Ti2TaPd3Ge3 [Amm2, orthorhombic] was studied in PBEsol, where its formation energy equals -0.64 eV per atom.